First-principles data

## titanium mononitride (TiN) (Fm-3m), cleavage through a sheet of Cl on N sites in the (100) plane, areal density of Cl 2.79 per nm² (1 every 4 planar primitive cells), neutral cell, cut across a 2.12 Å interlayer gap, mixed Ti/N termination on each face
PBEsol on rescaled r²SCAN geometries results
remark: not checked against measurements
change in relaxed cleavage energy per chlorine atom (energy of segregation from the crystal to the cleaved surface, negative means embrittlement): -4.30 eV
relative shift of the relaxed separation work from the pure-crystal value: -65.4 %
energy per unit cross-sectional area to cleave into two relaxed surfaces: 1.031 J m-2

## the reactant complex of the gas-phase protolysis WBr5 + CH3CH(CH3)OH → W(CH3CH(CH3)O)Br4 + HBr, doublet
ωB97X-D3(BJ) results
r_W–Br (bond cleaved in the reaction): 2.47 angstrom
Mayer bond order of the reaction's scissile W–Br bond: 1.02
r_H–O (bond cleaved in the reaction): 0.97 angstrom
Mayer bond order of the reaction's scissile H–O bond: 0.91
d(W–O) for the bond formed by the reaction: 2.22 angstrom
W-O Mayer bond order (bond formed by the reaction): 0.38